First-principles data

- SnPb3S4 in Cmmm, at 2 gigapascals: DFT-LDA (remark: without LO-TO splitting) top zone-centre optical mode 257 1/cm
- Mg2HfTiO6 in Fm-3m: DFT (PBE) (remark: without LO-TO splitting) top zone-centre optical mode 917 1/cm
- AlB2-type zirconium diboride, (0001) in-plane biaxial strain of -3.6%, no out-of-plane cell relaxation: DFT (PBE) (remark: without LO-TO splitting) top zone-centre optical mode 903 1/cm
- Ca2TiSnO6 in P4/mmm: MACE-MPA-0 (machine-learned potential) (remark: without LO-TO splitting) top zone-centre optical mode 792 1/cm
- CaHgOS in P63mc, (0001) biaxial strain, ε = +1.6%: SevenNet-0 (machine-learned potential) (remark: without LO-TO splitting) top zone-centre optical mode 460 1/cm
- Cd2SSe in P3m1, +1.5% biaxial strain in the (0001) plane: SevenNet-l3i5 (machine-learned potential) (remark: without LO-TO splitting) top zone-centre optical mode 237 1/cm
- Mo2S2SeTe in P3m1, (0001) biaxial strain, ε = +1%: rVV10 (remark: without LO-TO splitting) top zone-centre optical mode 402 1/cm
- hcp cadmium, at 6 gigapascals: PET-OMat-S (machine-learned potential) (remark: without LO-TO splitting) top zone-centre optical mode 164 1/cm
- Si5C4Ge in R3m: PET-OMat-S (machine-learned potential) (remark: without LO-TO splitting) top zone-centre optical mode 864 1/cm
- TiHfSi in P63/mmc, +2.4% biaxial strain in the (0001) plane: PET-OMAD-S (machine-learned potential) (remark: without LO-TO splitting) top zone-centre optical mode 310 1/cm
- platinum silicide in P213: DFT (PBEsol) (remark: without LO-TO splitting) top zone-centre optical mode 308 1/cm
- silver bifluoride in R-3m, at 4 gigapascals: DFT (PBEsol) (remark: doubtful; without LO-TO splitting) top zone-centre optical mode 1920 1/cm